DFT (LDA) gives a neutral Pb vacancy (next to 2 Se and 4 Te) in ordered PbSe<sub>0.5</sub>Te<sub>0.5</sub> (#99) (32 atoms per supercell, pure elements as reference) a formation energy of 1.9 eV.
r2SCAN+D3(BJ)-ATM gives P on the S site (next to 3 Zr) in ZrMoS<sub>4</sub> (#187) (1-in-16 doping, with -1.6% equibiaxial strain parallel to (0001)) a density of states within about 0.4 eV of the Fermi level of 0.194 states/eV per atom.
PET-OMAD-S (machine-learned potential) predicts that a nanosheet of 2H-SnS<sub>2</sub> (thickness 1 layer) (remark: doubtful: it includes the strain energy of another functional's geometry) has a formation energy of -0.4 eV per atom.
PBE+D3(BJ) gives a nanosheet of ordered AlTe<sub>0.5</sub>Se<sub>0.5</sub> (#160) (3L) (remark: doubtful) an ionization energy of 4.9 eV.
DFT-PBE gives CaCdZn2O4 (Amm2) an electron effective mass of 0.22 electron masses.
PBE+D4 predicts that a nanosheet of ordered GaSe<sub>0.5</sub>S<sub>0.5</sub> has an ionization energy of 6.0 eV.
PBEsol+D3(BJ) gives ordered Mg<sub>2</sub>Sn<sub>0.5</sub>Si<sub>0.5</sub>O<sub>4</sub> (#216) (remark: doubtful) a hole mass (harmonic mean over directions) of 3.369 m_e.
DFT (r2SCAN) gives Cs<sub>3</sub>Sn<sub>2</sub>PbI<sub>9</sub> (#164) (remark: doubtful: the cell and its end members may not have kept one structure) an energy of mixing from CsSnI3 and CsPbI3 in the Pm-3m structure of 1.077 meV/atom.
DFT-PBEsol gives the ordered In<sub>0.5</sub>Ga<sub>0.5</sub>As(100) surface (#31) (t<sub>film</sub> = 6.2 Å) an ionization energy of 5.0 eV.
PET-OMat-S (machine-learned potential) predicts that the (11-20) surface of ZnSnN2 (P3m1) (6.8 Å film) has a surface energy of 1.1 J/m².
rev-vdW-DF2 gives Sn<sub>3</sub>SeTe<sub>2</sub> (#164) a computed gap between filled and empty levels of 0.056 eV.
PBE+D3(BJ) predicts that C substituting for N (site 1 of 3) in Al4N3P (Pm) (under +1.5% of biaxial strain in the (001) plane (on the ordered crystal's own axes), 1 in 12) (remark: doubtful) has a net spin moment of the cell of 0.272 μB and a largest spin moment on one atom of 0.051 μB.